Computed values

r2SCAN+rVV10 on rescaled rev-vdW-DF2 geometries gives a layer of atomic F on the Mo(111) surface (5.8 F atoms/nm²) (remark: the same calculation in rev-vdW-DF2 missed its lab check on pure metals; metastable, as a structure with another adatom moved lies lower) an average F adsorption energy referenced to gaseous HF less half a H2 molecule, negative if exothermic of -1.78 eV.

DFT-HSE06 predicts that Re on Al's site in AlSb in F-43m (remark: spin-orbit coupling matters here, and is left out; less sure for a partly filled d or f shell) has an ε(+/0) − Ev of 0.25 eV, an Ec − ε(+/0) of 1.50 eV, an ε(0/−) − Ev of 1.39 eV and an Ec − ε(0/−) of 0.37 eV.

r2SCAN+rVV10 on rev-vdW-DF2 geometries predicts that an ordered monolayer of the phosphonic acid C4H11O3P (R-PO(OH)2 → RPO3H* + H*, R = butyl, H* on a surface anion) on uncoated RuO2(110) substrate (molecular coverage 2.55 nm⁻², 1 per periodic cell) (remark: this kind of calculation missed its lab check; r2SCAN+rVV10's magnetism here may be an artefact; such changes were mostly too negative; without spin, though the layer may be magnetic) has a coating-induced work function change of -0.65 eV.

DFT-HSE06 gives interstitial hydrogen in amorphous indium aluminum zinc oxide (In:Al:Zn = 3:1:2) (EF at the CBM, referenced to ½H2) (remark: a learned potential made the glass; the activation energy is too high, to judge by measurements on In-Ga-Zn oxides) a standard deviation over samples of the lowest formation energy plus long-range migration barrier, charge +1 of 0.04 eV.

binary-encounter-Bethe (BEB) theory on Hartree-Fock orbitals with an ωB97M-V threshold predicts that gaseous Ti(vinyl)(NMe2)3 (name: tris(dimethylamido)(vinyl)titanium) (remark: not checked against measurements) has a total electron-impact ionization cross section at 8 eV of 0.0206 Å², a total electron-impact ionization cross section at 10 eV of 0.628 Å², a total electron-impact ionization cross section at 12 eV of 2.00 Å², a total electron-impact ionization cross section at 15 eV of 4.66 Å², a total electron-impact ionization cross section at 20 eV of 11.1 Å² and a total electron-impact ionization cross section at 30 eV of 21.1 Å².

DD-r2SCAN predicts that substitutional niobium on the hafnium site paired with substitutional silicon on the hafnium site in baddeleyite-type hafnium dioxide (most stable geometry for each charge state) (remark: not checked against measurements) has a relaxation volume in charge state 0 of -0.1 Å3.

DFT-HSE06 predicts that substitutional zinc on the lanthanum site in hexagonal lanthanum(III) oxide (charge -2, spin 1/2, about Cs symmetry, nucleus: La with 7 O at 2.38 to 2.74 Å, 5.51 Å from the atom with the most spin, mean of 2 alike) (remark: this charge is never the stable one; the isotropic part lacks core polarization) has a lanthanum-139 principal hyperfine constant closest to zero of 23.0 MHz, a ¹³⁹La A-tensor principal component (intermediate in magnitude) of 23.6 MHz and a lanthanum-139 principal hyperfine constant Azz (largest in magnitude) of 26.6 MHz.

RPBE//rev-vdW-DF2 predicts that CH2CH(a) → CH2C(a) + H(a) on RuAl(110)-Al/Ru has a forward activation barrier from the adsorbed reactant of 0.41 eV.

DFT-PBEsol predicts that the band of the C-C stretch of CH3 bonded to C (mixed with the N-C stretch of CH3 bonded to N; the higher in wavenumber of 2 such; one mode per cell) at the reacting site before the step (O)2Hf(NEtMe)2* + H2O → (O)2Hf(NEtMe)(OH)* + HNEtMe (earlier: Hf(NEtMe)4 binds at O-H and loses NEtMe as HNEtMe, then the grafted group loses NEtMe as HNEtMe to another O-H) on a-SiO2 surface at a coverage of 4.1 OH/nm² (1.5 nm² surface cell) (remark: one small patch, and a learned potential made the glass) has an average length of the stretching bonds of 1.516 Å.

DFT-r2SCAN gives an O atom (bonded to 3 Ga; 1.94 Å from the defect) at an O vacancy (charge +2; the missing O was bonded to 3 Ga; nearest metals Ga at 1.9 Å, Ga at 2.1 Å, Ga at 2.4 Å, Ga at 3.5 Å and Ga at 3.5 Å) in a-Ga2O3 (remark: such values missed their lab check; a learned potential made the glass) a NQCC C_Q for ¹⁷O of 5.79 MHz and an electric-field-gradient (EFG) asymmetry η of 0.57.

DD-r2SCAN predicts that substitutional magnesium on the indium site paired with interstitial hydrogen in InP (indium(III) phosphide) (most stable geometry for each charge state) has a minimum principal component of the elastic dipole tensor for q = 0 (positive = expansive) of 3.6 eV, a middle principal value of the elastic dipole tensor Pij at q = 0 (positive = expands the crystal) of 3.6 eV and a largest principal value of the elastic dipole tensor in charge state 0 (positive for lattice expansion) of 4.2 eV.

DFT-r2SCAN predicts that a Ga atom (bonded to 5 O; 3.61 Å from the defect) at an O vacancy (charge 0; the missing O was bonded to 3 In; nearest metals In at 1.7 Å, In at 2.1 Å, In at 2.5 Å, In at 3.1 Å and In at 3.1 Å) in In-Ga-Zn oxide (amorphous, 4:1:1 metal atomic ratio) (remark: such values missed their lab check; a learned potential made the glass; it may ionize in a larger cell) has a gallium-71 quadrupolar coupling C_Q of -16.8 MHz and an electric-field-gradient (EFG) asymmetry η of 0.84.

PBEsol on r2SCAN geometries gives Mo impurity in Ta4N5 in I4/m (rich limits from the elemental reference phases or the onset of spontaneous vacancy formation, neglecting secondary compound phases) (remark: not checked against measurements) a Ta-rich equilibrium activation enthalpy of interstitial diffusion, with its most stable site as the zero of energy of 5.34 eV and a N-rich equilibrium activation enthalpy of interstitial diffusion, with its most stable site as the zero of energy of 8.07 eV.

ωB97X-D3(BJ) predicts that the gas-phase silylation RhCl3 + SiH2Cl2 → Rh(SiHCl2)Cl2 + HCl has a r(H-Si) for the reacting bond of reactant 2 of 1.47 Å and a MBO of the reacting H–Si bond in reactant 2 of 0.94.

DFT-r2SCAN gives substitutional hydrogen on the nitrogen site in c-boron nitride (neutral, H relaxed off-center) an on-site force constant of H along the softest direction of 4.5 eV/Å², an on-site IFC of H (intermediate axis) of 4.5 eV/Å² and an on-site spring constant k_max of hydrogen in the direction of greatest stiffness of 36.1 eV/Å².

HISS predicts that a vacant O site with F introduced at the defect near the boundary between Al2O3 and (001)-oriented Ge (located 0.4 Å into the amorphous Al2O3 film from interface 1, the upper (001) germanium surface) (remark: one site in one model; a metastable level in HSE06; includes a wider rearrangement of the stack; its depth differs with its charge; the same calculation in HSE06 missed its lab check) has an ε(0/-1) − E_VBM, Ge of 0.64 eV.

optB88-vdW on rev-vdW-DF2 geometries predicts that an ordered monolayer of the carboxylic acid C12H24O3 (R-COOH → RCOO* + ½ H2, R = 11-hydroxyundecyl) on bare Rh(111) surface (molecular coverage 4.6 nm⁻², 2 per periodic cell) (remark: not checked against measurements; noisy by about 0.05 eV) has a substrate work function before coating of 5.47 eV.

ωB97M-V with measured sublimation enthalpies and rev-vdW-DF2's formation energy of the solid predicts that the reaction 5 MoCl5(g) + 34/3 SiH3CH3(g) → Mo5Si3(s) + 25/3 SiCl3CH3(g) + 31/2 H2(g) + 3 CH4(g) (remark: this method missed its lab check) has a reaction enthalpy ΔH at T = 298 K of -31.97 eV.

DFT-r2SCAN predicts that a Ga atom (bonded to 5 O; to 4 O without the defect; 3.70 Å from the defect) at interstitial H (charge -1; as H on metal; nearest metals Ga at 1.6 Å, Zn at 1.8 Å, Ga at 3.0 Å, Ga at 3.1 Å and Ga at 3.2 Å) in amorphous Ga-Zn oxide (Ga:Zn = 2:1) (remark: such values missed their lab check; a learned potential made the glass; usually not the lowest form at this charge; includes a lasting rearrangement of the glass) has a gallium-71 quadrupolar coupling C_Q of 15.0 MHz and an electric-field-gradient (EFG) asymmetry η of 0.39.

PBEsol (partly with r2SCAN force constants) + T-matrix predicts that interstitial Fe in C in Fd-3m (charge -1, 1 unpaired electron) (remark: not checked against measurements; leaves out scattering by the defect's spin or reorientation; rough, as its spin state depends on the k-points; sensitive to a small gap between the defect's levels) has a first (lowest) phonon-scattering resonance frequency, from phase shifts, whether sharp or broad of 5.0 THz.

r2SCAN+rVV10 gives an interface-adjacent O vacancy for o-HfO2(100) on a-SiO2 (5.0 Å into the amorphous SiO2 from interface 1, total charge 0, reaction: Si-Si + H2 → Si-H + H-Si) (remark: one path at one site in one model; may include a change elsewhere in the stack; not checked against measurements) a ΔE‡ (forward) of 2.00 eV, a back-reaction barrier, Eb,rev of 2.84 eV and an energy of reaction (final minus initial state) of -0.84 eV.

r2SCAN on r2SCAN+rVV10 geometries predicts that intact adsorbed AlMe2Cl on bare GaN (10-10) substrate (adsorbed at an areal density of 1.01/nm²) (remark: at best metastable, as a reacted form is lower) has a change in vacuum level on adsorption (after minus before) of 0.36 eV.

HSE06-D3(BJ)//r2SCAN+rVV10 gives the reaction Sr(C2H5)2* → Sr vacancy + Sr(C2H5)2(g) at a top Sr atom (originally bonded to 7 F) on (111)-oriented SrF2 surface (1.29 nm² supercell) (remark: not checked against measurements) a desorption energy of the etching product of 5.97 eV.

ωB97M-V/SMD//B3LYP-D4 predicts that HO2⁻ (O-O intact) cleavage of the Ti-N bond of Ti(OH)3-NH2 in aqueous solution, a cluster model of the oxidised surface of Ti nitride (3 added explicit waters, c(etchant) = 1 mol/L, via initial addition of the new group to the metal) (remark: this method missed its lab check; includes the metal's uptake of water; the metal may hold too few waters) has a ΔG‡(TS1) relative to separated reactants (Ti–O formation + 2 H transfers, 25 °C) of -19.2 kJ/mol, a Gibbs energy at 25 °C of the second transition state, where the titanium–nitrogen bond breaks, referenced to infinitely separated reactants of -34.6 kJ/mol and a Gibbs free energy of the product complex relative to the separated reactants at 25 °C of -74.0 kJ/mol.